reaction SiClF* → SiCl* + F* on NiSi(010)
functional: non-spin-polarized r2SCAN+rVV10//rev-vdW-DF2 in VASP
remark: the same calculation in rev-vdW-DF2 missed its lab check; these minima needn't be the lowest
ETS − E_min, with min the local minimum just before the transition state: 0.049 eV
barrier of the reverse reaction from the nearest minimum on the product side of the transition state: 0.837 eV

reaction AlH2Cl* → AlHCl* + H* on η2-CuAl(001)
functional: non-spin-polarized r2SCAN+rVV10//rev-vdW-DF2 in VASP
remark: the same calculation in rev-vdW-DF2 missed its lab check; these minima needn't be the lowest
ETS − E_min, with min the local minimum just before the transition state: 0.196 eV
barrier of the reverse reaction from the nearest minimum on the product side of the transition state: 0.088 eV